DFT results

Cu2TiSe3 (P21/m, no. 11) by r2SCAN+rVV10 → second-order elastic constant C46 13.9 GPa